Calculated properties

## CaCdF4 [R-3m], biaxially strained by +0.75% in the (10-10) plane
LDA results
remark: doubtful
hole mass (harmonic mean over directions): 3.744 m_e

## InPO4 [Pnma]
PBEsol results
remark: doubtful
hole mass (harmonic mean over directions): 2.163 m_e

## Mg2PCl [P3m1]
PBE results
remark: doubtful
hole mass (harmonic mean over directions): 0.405 m_e

## MgZn2O3 [R3], +2.4% biaxial strain in the (0001) plane
PBEsol results
hole mass (harmonic mean over directions): 0.660 m_e
energy relative to the unstrained cell: 7.815 meV/atom
mean in-plane stress, positive in tension: 4.345 GPa

## MgHfTiO5 [Amm2], -3.6% [001] uniaxial strain
PBEsol results
hole mass (harmonic mean over directions): 3.229 m_e
energy relative to the unstrained cell: 10.22 meV/atom
uniaxial stress, positive in tension: -7.070 GPa

## GaAl3PAs3 [Cm], -0.8% uniaxial strain along [010]
WC results
hole mass (harmonic mean over directions): 0.221 m_e
energy relative to the unstrained cell: 0.517 meV/atom
uniaxial stress, positive in tension: -0.905 GPa

## InGa3Al2N6 [P3m1], +1.2% biaxial strain in the (0001) plane
PBE results
hole mass (harmonic mean over directions): 0.609 m_e
energy relative to the unstrained cell: 3.699 meV/atom
mean in-plane stress, positive in tension: 4.142 GPa

## ZrTi2SnO8 [Imm2]
MS2 results
hole mass (harmonic mean over directions): 2.014 m_e

## SrPbZrTiO6 [Pmm2], +3% strain along the [001] axis, no transverse cell relaxation
SCAN results
hole mass (harmonic mean over directions): 0.595 m_e

## GeTeO4 [Cmmm], pressurized to 15 GPa
PBE results
hole mass (harmonic mean over directions): 0.565 m_e

## Sr3Si2As4 [C2/c]
PBEsol results
hole mass (harmonic mean over directions): 0.344 m_e

## BaPO3 [P2_1/c]
AM05 results
hole mass (harmonic mean over directions): 3.120 m_e

## TaNb2AsO10 [Pm], -2% uniaxial strain along [010]
PBEsol results
remark: doubtful: the gap is so narrow that the bands may be inverted
hole mass (harmonic mean over directions): 1.868 m_e

## CaF2 [P4_2/mnm]
PBE+U results
hole mass (harmonic mean over directions): 4.755 m_e

## In2Ga4ScAlS12 [P1]
PBEsol results
remark: doubtful
hole mass (harmonic mean over directions): 0.915 m_e

## Y4PO4Cl [C2/m]
PBE results
remark: doubtful
hole mass (harmonic mean over directions): 0.403 m_e

## Al4P2AsSb [Cm]
PBE results
hole mass (harmonic mean over directions): 0.271 m_e
shear modulus (Hill average): 39.49 GPa
Young's modulus (Hill average): 99.32 GPa
Poisson's ratio (Hill average): 0.257
Vickers hardness (empirical estimate): 5.964 GPa

## TlF [F-43m]
PBE results
remark: doubtful
hole mass (harmonic mean over directions): 1.798 m_e

## CdSeMoO6, two-dimensional crystal, in-plane εxx = εyy = -3%
r²SCAN results
remark: doubtful
hole mass (harmonic mean over directions): 3.539 m_e

## WTe2, two-dimensional crystal, in-plane εxx = εyy = +0.75%
PBE+SOC results
hole mass (harmonic mean over directions): 0.272 m_e
energy relative to the unstrained cell: 1.202 meV/atom
mean in-plane stress, positive in tension: 0.734 N/m

## ScGe2SbS5 [P3m1]
rev-vdW-DF2 results
hole mass (harmonic mean over directions): 0.776 m_e

## KBiHf2O6 [C2/m]
r²SCAN results
hole mass (harmonic mean over directions): 0.727 m_e

## WSSe, two-dimensional crystal, uniaxially strained by +4% along a shortest lattice vector, transverse dimensions unchanged
GLLB-SC results
hole mass (harmonic mean over directions): 1.650 m_e

## HfSiC2 [Cm]
PBE results
hole mass (harmonic mean over directions): 1.141 m_e

## Y2Ni2SiTe [R3m]
LDA results
hole mass (harmonic mean over directions): 0.396 m_e

## InGaAl2O6 [Cm], -3% strain along the [100] axis, no transverse cell relaxation
PBE+D3 results
remark: doubtful
hole mass (harmonic mean over directions): 0.875 m_e

## SrCaTi2O6 [I-42m]
r²SCAN results
remark: doubtful
hole mass (harmonic mean over directions): 1.416 m_e

## paraelectric LiNbO3, pressurized to 8 GPa
GLLB-SC results
remark: doubtful
hole mass (harmonic mean over directions): 1.017 m_e

## KScHf2O6 [Pmm2]
PBEsol results
remark: doubtful
hole mass (harmonic mean over directions): 2.082 m_e

## YIn4N5 [I4/m], +0.75% biaxial strain in the (001) plane
r²SCAN results
hole mass (harmonic mean over directions): 0.562 m_e
energy relative to the unstrained cell: 1.288 meV/atom
mean in-plane stress, positive in tension: 2.293 GPa

## MgZn4O5 [R3m]
PBE results
hole mass (harmonic mean over directions): 0.552 m_e

## Mg4As2S [P-6m2]
PBEsol results
hole mass (harmonic mean over directions): 0.490 m_e